Crystal, System, Method, Remark, Result
α-cristobalite SiO2(101) (Si-H coverage 4.9 nm⁻²), "reaction Si-H* + RuCp2 → Si-Ru(C5H5)* + CpH (RuCp2 = bis(cyclopentadienyl)ruthenium), 1.63 nm² supercell, gas pressure 10 Pa", transition-state theory on optB88-vdW//r2SCAN+rVV10, not checked against measurements, Arrhenius-form activation energy for release of the gaseous product from the surface at 250 °C 0.67 eV; log10 of the first-order rate constant for desorption of the gaseous product in s⁻¹ at 250 °C 10.5
amine-functionalized monoclinic HfO2(001) bearing 3.8 bridging NH2 and 3.8 bridging OH groups per square nanometer, "tetrakis(dimethylamido)hafnium adsorbed, cell footprint 1.06 nm²", transition-state theory on HSE06-D3(BJ)//r2SCAN+rVV10, not checked against measurements; crowded by its periodic images; the slab has a lower form, Arrhenius parameter E_a of molecular desorption at 250 °C 1.53 eV; base-10 logarithm of the rate constant for desorption of the intact molecule in s⁻¹ at 150 °C 5.6; base-10 logarithm of the rate constant for desorption of the intact molecule in s⁻¹ at 250 °C 9.1; base-10 logarithm of the rate constant for desorption of the intact molecule in s⁻¹ at 350 °C 11.5; base-10 logarithm of the rate constant for desorption of the intact molecule in s⁻¹ at 450 °C 13.2
bare TiN(100) slab, "reaction Ru(acac)2(CO)2 → C12H13O6Ru* + H* (by C-H scission, with the H going to the surface's N; Ru(acac)2(CO)2 = bis(acetylacetonato)dicarbonylruthenium) at a full inhibitor layer of aniline (bound by aniline → C6H6N* + ½ H2; 4.5 per nm²), 1.78 nm² supercell, gas pressure 10 Pa", transition-state theory on optB88-vdW//r2SCAN+rVV10, "not checked against measurements; from a constrained structure, not a true saddle; the final products' energy is unknown; with estimated vibrations", "common logarithm of the net per-site reaction rate in s⁻¹ at 150 °C, competition from other reactions ignored -44.8; common logarithm of the net per-site reaction rate in s⁻¹ at 250 °C, competition from other reactions ignored -37.3; common logarithm of the net per-site reaction rate in s⁻¹ at 350 °C, competition from other reactions ignored -32.1"
clean tungsten (110) surface, "bis(acetylacetonato)dioxomolybdenum adsorbed on a full inhibitor layer of aniline (bound by aniline → C6H6N* + ½ H2; 2.7 per nm²), cell footprint 1.48 nm²", r2SCAN+rVV10, -, "shortest adsorbate–surface O–W distance (O of the adsorbate, W of the surface) 1.86 Å; height of the precursor's Mo relative to the undisturbed layer's topmost non-H atom -1.4 Å; total Bader charge of the adsorbed molecule -1.67 e"
amorphous Al2O3 with 7.2×10¹⁴ OH/cm², "reaction O-[C3H9Si]* + WOCl4 → O-WOCl3* + [C3H9Si]Cl at a full inhibitor layer of (dimethylamino)trimethylsilane (bound by SiMe3(NMe2) + H* → SiC3H9* + C2H7N; 2.7 per nm²), less one molecule per cell,, 1.11 nm² supercell, gas pressure 10 Pa", transition-state theory on rev-vdW-DF2//r2SCAN+rVV10, not checked against measurements; one patch of a glass that a learned potential made; the slab has a lower form; with estimated vibrations, base-10 logarithm of the unimolecular rate constant from the adsorbed state in s⁻¹ at 400 °C 3.3
clean ruthenium (0001) surface, "HfCl4 adsorbed on a full inhibitor layer of 1-octanethiol (bound by OctSH → C8H17S* + ½ H2; 5.7 per nm²), less one molecule per cell,, 1.57 nm² supercell, gas pressure 10 Pa", transition-state theory on optB88-vdW//r2SCAN+rVV10, not checked against measurements; it binds more strongly between the inhibitors; rates may be too high at low temperature; the reference layer relaxed to a lower form; with estimated vibrations, "lg θ_eq for molecular adsorption at 250 °C, with no reactions considered -8.9"
bare Cu(111), "reaction Cu(hfac)2 → Cu(hfac)* + hfac* (Cu(hfac)2 = bis(hexafluoroacetylacetonato)copper) at a full inhibitor layer of aniline (bound by aniline → C6H6N* + ½ H2; 5.4 per nm²), less one molecule per cell,, 1.48 nm² cell", r2SCAN+rVV10, "not checked against measurements; a lower path may exist; from a constrained structure, not a true saddle; other bonds change too", "E_TS relative to the separated reactants 4.30 eV; shift of the transition-state energy by the inhibitor, inhibited less uninhibited surface, each at its best site 6.16 eV"
"O-precovered Mo(110) (θ = 0.5 ML, threefold hollows, 2×1 structure)", "(cyclopentadienyl)tris(dimethylamido)hafnium adsorbed, 1.12 nm² supercell, gas pressure 10 Pa", transition-state theory on rev-vdW-DF2//r2SCAN+rVV10, not checked against measurements; crowded by its periodic images, "lg θ_eq for molecular adsorption at 250 °C, with no reactions considered -6.5"